{"formula": "zinc-blende BP", "case": "Ar_i center", "xc": "DFT (r2SCAN)", "Ar–B nearest-neighbour bond length for charge +1 [angstrom]": 1.80, "Ar–B nearest-neighbour bond length for charge 0 [angstrom]": 1.91}